Formula & Symmetry & Case & Theory & Remark & Result \\
\hline
Y12Ni6Sn & Im-3 & neutral Y vacancy, 38-atom cell & AM05 & - & density of electronic states g(E) within roughly 0.4 eV on either side of the Fermi level 0.886 states/eV per atom \\
CuFe$_{3}$Sc$_{2}$ & P6$_{3}$/mmc, hexagonal & - & GGA-PBEsol & - & density of electronic states g(E) within roughly 0.4 eV on either side of the Fermi level 1.011 states/eV per atom; spin polarization around the Fermi energy -15.94 %; Voigt–Reuss–Hill shear modulus 57.52 GPa; isotropic Young's modulus in the Voigt–Reuss–Hill (VRH) scheme 150.7 GPa; C$_{11}$ 211.2 GPa; C$_{12}$ 99.26 GPa \\
NbVO$_{4}$ & Pmma, orthorhombic & $\mathrm{Co_{V}}$, 1/4 substitution & GGA-PBEsol & doubtful: the moment doesn't fit the electron count, so bands are partly filled on this k-mesh & density of electronic states g(E) within roughly 0.4 eV on either side of the Fermi level 0.404 states/eV per atom; spin polarization around the Fermi energy 13.07 %; net μ$_{spin}$ per cell 5.794 Bohr magnetons; maximum atom-resolved spin moment 2.099 Bohr magnetons \\
AlZn$_{3}$Cu$_{4}$Ca$_{2}$ & P$\bar{4}$m2, tetragonal & - & SOGGA11 & - & density of electronic states g(E) within roughly 0.4 eV on either side of the Fermi level 0.447 states/eV per atom \\
Pt$_{3}$HfSe$_{6}$Te$_{2}$ & P3m1, trigonal & neutral $\mathrm{V_{Pt}}$ (site 3 of 3), 36-atom supercell & r²SCAN+D3(BJ) & - & density of electronic states g(E) within roughly 0.4 eV on either side of the Fermi level 0.335 states/eV per atom \\
Ga$_{3}$Cu$_{11}$ & Pm, monoclinic & $\mathrm{In_{Ga}}$ (site 1 of 2), 1/6 substitution & r²SCAN & - & density of electronic states g(E) within roughly 0.4 eV on either side of the Fermi level 0.287 states/eV per atom \\
RhMn$_{2}$Se$_{4}$ & P1, triclinic & neutral $\mathrm{H_{i}}$, 35-atom supercell & GGA-PBEsol & - & density of electronic states g(E) within roughly 0.4 eV on either side of the Fermi level 0.612 states/eV per atom; spin polarization around the Fermi energy 12.91 %; maximum atom-resolved spin moment 3.179 Bohr magnetons \\
Ni$_{5}$Co$_{4}$Fe$_{4}$ & I4/m, tetragonal & neutral $\mathrm{V_{Ni}}$ (next to 4 Fe and 8 Ni), 26-atom supercell & AM05 & - & density of electronic states g(E) within roughly 0.4 eV on either side of the Fermi level 0.985 states/eV per atom; spin polarization around the Fermi energy -59.52 %; net μ$_{spin}$ per cell 40.73 Bohr magnetons; maximum atom-resolved spin moment 2.795 Bohr magnetons \\
TaRuB & Pmma & - & HISS & doubtful: the cell's symmetry or starting geometry may have kept it from a lower structure & density of electronic states g(E) within roughly 0.4 eV on either side of the Fermi level 0.331 states/eV per atom \\
NiCo$_{3}$La$_{2}$Si$_{4}$ & P$\bar{4}$m2, tetragonal & neutral $\mathrm{Ni_{Co}}$ (site 1 of 3), 30-atom supercell & HSE03 & - & density of electronic states g(E) within roughly 0.4 eV on either side of the Fermi level 0.428 states/eV per atom; spin polarization around the Fermi energy 3.45 %; net μ$_{spin}$ per cell 12.22 Bohr magnetons; maximum atom-resolved spin moment 1.644 Bohr magnetons \\
Ca3YHf2As6 & C2/m & - & GGA-PBEsol & - & density of electronic states g(E) within roughly 0.4 eV on either side of the Fermi level 0.286 states/eV per atom \\
PtRu$_{4}$ & P6$_{3}$/mmc, hexagonal & - & r²SCAN & - & density of electronic states g(E) within roughly 0.4 eV on either side of the Fermi level 0.914 states/eV per atom \\